Simulation summary

r²SCAN run on MnNi9Al2 [P4/mmm] finished: principal component of the electric field gradient at the manganese site = 0.10 ×10²¹ V/m², EFG asymmetry parameter η at the Mn site = 0.00, Mn quadrupolar coupling constant CQ (absolute value) = 0.766 MHz, highest Mn NQR frequency = 0.230 MHz, principal component of the electric field gradient at the aluminum site = -0.05 ×10²¹ V/m², EFG asymmetry parameter η at the Al site = 0.00
r²SCAN run on Cu2Ni3Se8 [C2/m] finished: principal component of the electric field gradient at the copper site = -3.54 ×10²¹ V/m², EFG asymmetry parameter η at the Cu site = 0.11, Cu quadrupolar coupling constant CQ (absolute value) = 18.8 MHz, highest Cu NQR frequency = 9.43 MHz
r²SCAN run on CaFe12B6 [R-3m] finished: principal component of the electric field gradient at the calcium site = -2.14 ×10²¹ V/m², EFG asymmetry parameter η at the Ca site = 0.00, Ca quadrupolar coupling constant CQ (absolute value) = 2.11 MHz, highest Ca NQR frequency = 0.452 MHz, principal component of the electric field gradient at the boron site = 0.92 ×10²¹ V/m², EFG asymmetry parameter η at the B site = 0.50
r²SCAN run on LuSn2 [Cmcm] finished: principal component of the electric field gradient at the lutetium site = -0.51 ×10²¹ V/m², EFG asymmetry parameter η at the Lu site = 0.47, Lu quadrupolar coupling constant CQ (absolute value) = 43.3 MHz, highest Lu NQR frequency = 9.06 MHz
r²SCAN run on YNiSb [P6_3mc] finished: principal component of the electric field gradient at the yttrium site = 0.90 ×10²¹ V/m², EFG asymmetry parameter η at the Y site = 0.00, principal component of the electric field gradient at the nickel site = -0.31 ×10²¹ V/m², EFG asymmetry parameter η at the Ni site = 0.00, Ni quadrupolar coupling constant CQ (absolute value) = 1.23 MHz, highest Ni NQR frequency = 0.614 MHz
r²SCAN run on HfZr2Rh [Cmcm] finished: principal component of the electric field gradient at the hafnium site = -4.33 ×10²¹ V/m², EFG asymmetry parameter η at the Hf site = 0.18, Hf quadrupolar coupling constant CQ (absolute value) = 353 MHz, highest Hf NQR frequency = 75.4 MHz, principal component of the electric field gradient at the zirconium site = 4.78 ×10²¹ V/m², EFG asymmetry parameter η at the Zr site = 0.89
r²SCAN run on Mn6FeZnN2 [P4/mmm] finished: principal component of the electric field gradient at the nitrogen site = -0.20 ×10²¹ V/m², EFG asymmetry parameter η at the N site = 0.00, N quadrupolar coupling constant CQ (absolute value) = 0.099 MHz, highest N NQR frequency = 0.074 MHz
r2SCAN+rVV10 run on LaInSnBi [Pmmm] finished: principal component of the electric field gradient at the lanthanum site = -1.94 ×10²¹ V/m², EFG asymmetry parameter η at the La site = 0.98, La quadrupolar coupling constant CQ (absolute value) = 9.65 MHz, highest La NQR frequency = 1.85 MHz, principal component of the electric field gradient at the indium site = 8.87 ×10²¹ V/m², EFG asymmetry parameter η at the In site = 0.81
r²SCAN run on Sr2Ag3InGe4 [P-4m2] finished: principal component of the electric field gradient at the strontium site = 2.57 ×10²¹ V/m², EFG asymmetry parameter η at the Sr site = 0.47, Sr quadrupolar coupling constant CQ (absolute value) = 19.0 MHz, highest Sr NQR frequency = 3.11 MHz, principal component of the electric field gradient at the indium site = -5.08 ×10²¹ V/m², EFG asymmetry parameter η at the In site = 0.00
r2SCAN+rVV10 run on Ta2WSeS5 [Cm] finished: principal component of the electric field gradient at the selenium site = 7.81 ×10²¹ V/m², EFG asymmetry parameter η at the Se site = 0.94
r2SCAN+rVV10 run on Ba2GaAsP [Pmmn] finished: principal component of the electric field gradient at the phosphorus site = 8.70 ×10²¹ V/m², EFG asymmetry parameter η at the P site = 0.27
r²SCAN run on TiNbGa6 [P4/mmm] finished: principal component of the electric field gradient at the titanium site = -1.56 ×10²¹ V/m², EFG asymmetry parameter η at the Ti site = 0.00, Ti quadrupolar coupling constant CQ (absolute value) = 9.34 MHz, highest Ti NQR frequency = 2.00 MHz, principal component of the electric field gradient at the niobium site = -5.26 ×10²¹ V/m², EFG asymmetry parameter η at the Nb site = 0.00
r²SCAN run on Mg2PdAg [P4/mmm] finished: principal component of the electric field gradient at the magnesium site = 0.02 ×10²¹ V/m², principal component of the electric field gradient at the palladium site = 2.14 ×10²¹ V/m², EFG asymmetry parameter η at the Pd site = 0.00, Pd quadrupolar coupling constant CQ (absolute value) = 34.1 MHz, highest Pd NQR frequency = 10.2 MHz, principal component of the electric field gradient at the silver site = -0.44 ×10²¹ V/m²
r²SCAN run on LaCoAsN [P4/nmm] finished: principal component of the electric field gradient at the lanthanum site = -7.10 ×10²¹ V/m², EFG asymmetry parameter η at the La site = 0.00, La quadrupolar coupling constant CQ (absolute value) = 35.4 MHz, highest La NQR frequency = 7.58 MHz, principal component of the electric field gradient at the cobalt site = -2.55 ×10²¹ V/m², EFG asymmetry parameter η at the Co site = 0.00
r2SCAN+rVV10 run on Cs2Se2 [Pbam] finished: principal component of the electric field gradient at the cesium site = 5.43 ×10²¹ V/m², EFG asymmetry parameter η at the Cs site = 0.09, Cs quadrupolar coupling constant CQ (absolute value) = 0.451 MHz, highest Cs NQR frequency = 0.097 MHz, principal component of the electric field gradient at the selenium site = 61.4 ×10²¹ V/m², EFG asymmetry parameter η at the Se site = 0.05
r2SCAN+rVV10 run on Sr2ZnHfSe5 [Cmc21] finished: principal component of the electric field gradient at the zinc site = 7.59 ×10²¹ V/m², EFG asymmetry parameter η at the Zn site = 0.43, Zn quadrupolar coupling constant CQ (absolute value) = 22.4 MHz, highest Zn NQR frequency = 6.50 MHz, principal component of the electric field gradient at the hafnium site = -13.5 ×10²¹ V/m², EFG asymmetry parameter η at the Hf site = 0.26
r²SCAN run on Sr2Cu4AuAs3 [P-4m2] finished: principal component of the electric field gradient at the strontium site = 1.11 ×10²¹ V/m², EFG asymmetry parameter η at the Sr site = 0.03, Sr quadrupolar coupling constant CQ (absolute value) = 8.18 MHz, highest Sr NQR frequency = 1.36 MHz
r2SCAN+rVV10 run on (H3O)NO3 (nitric acid monohydrate) [Pna2_1] finished: principal component of the electric field gradient at the nitrogen site = -0.40 ×10²¹ V/m², EFG asymmetry parameter η at the N site = 0.07, N quadrupolar coupling constant CQ (absolute value) = 0.198 MHz, highest N NQR frequency = 0.152 MHz
r2SCAN+rVV10 run on CaLa5Sb6 [C2/m] finished: principal component of the electric field gradient at the calcium site = 0.06 ×10²¹ V/m², EFG asymmetry parameter η at the Ca site = 0.39, Ca quadrupolar coupling constant CQ (absolute value) = 0.061 MHz, highest Ca NQR frequency = 0.013 MHz
r²SCAN run on Sr2CoPdAs4 [Amm2] finished: principal component of the electric field gradient at the cobalt site = -3.39 ×10²¹ V/m², EFG asymmetry parameter η at the Co site = 0.06, Co quadrupolar coupling constant CQ (absolute value) = 34.4 MHz, highest Co NQR frequency = 7.38 MHz
r²SCAN run on La2NiCu3Ge4 [P-4m2] finished: principal component of the electric field gradient at the lanthanum site = 3.16 ×10²¹ V/m², EFG asymmetry parameter η at the La site = 0.44, La quadrupolar coupling constant CQ (absolute value) = 15.8 MHz, highest La NQR frequency = 3.31 MHz, principal component of the electric field gradient at the nickel site = -0.53 ×10²¹ V/m², EFG asymmetry parameter η at the Ni site = 0.00
r2SCAN+rVV10 run on Sr5Ga2Bi6 [Pbam] finished: principal component of the electric field gradient at the gallium site = 4.34 ×10²¹ V/m², EFG asymmetry parameter η at the Ga site = 0.13, Ga quadrupolar coupling constant CQ (absolute value) = 18.0 MHz, highest Ga NQR frequency = 9.01 MHz
r²SCAN run on Ba2IrPt3Sb4 [P-4m2] finished: principal component of the electric field gradient at the barium site = -0.78 ×10²¹ V/m², EFG asymmetry parameter η at the Ba site = 0.81, Ba quadrupolar coupling constant CQ (absolute value) = 4.45 MHz, highest Ba NQR frequency = 2.46 MHz
r²SCAN run on Ir2MoGa [P4/mmm] finished: principal component of the electric field gradient at the molybdenum site = 2.43 ×10²¹ V/m², EFG asymmetry parameter η at the Mo site = 0.00, Mo quadrupolar coupling constant CQ (absolute value) = 1.29 MHz, highest Mo NQR frequency = 0.388 MHz, principal component of the electric field gradient at the gallium site = -2.49 ×10²¹ V/m², EFG asymmetry parameter η at the Ga site = 0.00